Formula	System	Method	Remark	Barrier height ΔE‡ above the adsorbed pre-reaction complex [eV]	Transition-state energy relative to the separated reactants [eV]	E$_{a}$,rev (from adsorbed products) [eV]
amorphous SiO2 with 4.1 Si-CH3 per nm²	etch step (*O)2Si(CH3)2 + HCl(g) → (*O)2SiCl(CH3) + CH4(g) (HCl replacing CH3), at the Si that starts bonded to O at 1.64, O at 1.65, C at 1.84 and C at 1.85 Å, whose 1.84 Å bond breaks, 1.45 nm² cell	RPBE//r2SCAN+rVV10	r2SCAN+rVV10 missed its lab check on barriers; may include the release of crowding strain; one patch of a glass that a learned potential made; one site of one small amorphous model	2.04	2.01	3.27